Computed values

two-step Ru(C6H6)(1,3-CHD) → H2 dosing sequence for thermal atomic layer deposition of Ru on the (10-15) face of Ru, doses: 10 Pa for 2 s then 100 Pa for 10 s, with 5 s purges, chd: 1,3-cyclohexadiene by a mean-field microkinetic model on r2SCAN+rVV10//rev-vdW-DF2 (worse than guessing on published processes) (remark: this model missed its lab check; every site acts as a step edge in the model; the precursor already loosens a ligand as it lands; the model has no sink for the precursor's carbon, so any that stays limits growth; no growth of Ru, with solid C favoured; that may be false, as this functional puts deposition too far uphill) => net growth per cycle of ruthenium at a deposition temperature of 100 °C 0.00 atoms/nm², net growth per cycle of ruthenium at a deposition temperature of 300 °C 0.016 atoms/nm²
thermal ALD of RuSi on Ru/Si-terminated CsCl-type RuSi(110) from Ru(EtCp)2, then SiH2I2, doses: 10 Pa for 2 s then 100 Pa for 10 s, with 5 s purges by a mean-field microkinetic model on r2SCAN+rVV10//rev-vdW-DF2 (worse than guessing on published processes) (remark: this model missed its lab check; growth from the precursor alone may be false; the model has no sink for the precursor's carbon, so any that stays limits growth; some by-products' volatility is assumed; no growth of RuSi, with solid SiC favoured; that may be false, as this functional puts deposition too far uphill) => net growth per cycle of ruthenium at a deposition temperature of 100 °C 0.00 atoms/nm², net growth per cycle of silicon at a deposition temperature of 100 °C 0.00 atoms/nm², net growth per cycle of ruthenium at a deposition temperature of 200 °C 0.00 atoms/nm², net growth per cycle of silicon at a deposition temperature of 200 °C 0.00 atoms/nm², net growth per cycle of ruthenium at a deposition temperature of 300 °C 0.00 atoms/nm², net growth per cycle of silicon at a deposition temperature of 300 °C 0.00 atoms/nm²